{"compound": "monoclinic Ga₃In₈MgN₈Ni₂₈", "space_group": "Pm, No. 6", "system": "(1 0 0) facet, NM calculation", "method": "r2SCAN", "surface energy σ [J/m2]": 1.25}
{"compound": "monoclinic Fe₂O₉Y₄", "space_group": "P2₁/c, No. 14", "system": "(1 1 -1) facet", "method": "r2SCAN", "surface energy σ [J/m2]": 1.16}
{"compound": "cubic CMn₃Zn", "space_group": "Pm-3m, No. 221", "system": "(3 1 0) facet", "method": "r2SCAN", "surface energy σ [J/m2]": 1.95}
{"compound": "cubic NRe₃Ta₃", "space_group": "Fd-3m, No. 227", "system": "(3 3 1) facet", "method": "r2SCAN", "surface energy σ [J/m2]": 2.97}
{"compound": "orthorhombic CCa₂O₄", "space_group": "Pnma, No. 62", "system": "(0 0 1) facet", "method": "r2SCAN", "surface energy σ [J/m2]": 0.79}
{"compound": "triclinic Ga₄Hf₁₂N₉Y₆", "space_group": "P-1, No. 2", "system": "(1 0 1) facet", "method": "r2SCAN", "surface energy σ [J/m2]": 2.04}
{"compound": "rhombohedral AlO₃Ti", "space_group": "R-3, No. 148", "system": "(11-23) facet", "method": "r2SCAN", "surface energy σ [J/m2]": 1.66}
{"compound": "Ag3SbTe4", "space_group": "C2/m", "system": "(20-1) surface", "method": "r²SCAN+rVV10", "surface energy σ [J/m2]": 0.53}
{"compound": "TlScHfSe4", "space_group": "Pnma", "system": "(102) surface", "method": "r2SCAN", "surface energy σ [J/m2]": 0.36}
{"compound": "hexagonal AsTi", "space_group": "P6₃/mmc, No. 194", "system": "(10-10) facet", "method": "r2SCAN", "surface energy σ [J/m2]": 1.16}
{"compound": "GeMo2O6", "space_group": "P42/mnm", "system": "(110) surface", "method": "r2SCAN", "surface energy σ [J/m2]": 1.34}
{"compound": "tetragonal B₂Ti", "space_group": "I4₁/amd, No. 141", "system": "(1 1 0) facet", "method": "r2SCAN", "surface energy σ [J/m2]": 3.40}